Calculated properties

zincblende zinc(II) sulfide(110) surface, 5.8-Å-thick slab
functional: MACE-MPA-0+D3(BJ) (machine-learned potential)
surface formation energy: 0.7 J m-2

wurtzite zinc monoxide(10-10) surface in P63mc, 14.2-Å-thick slab
functional: DFT (r2SCAN)
surface formation energy: 1.1 J m-2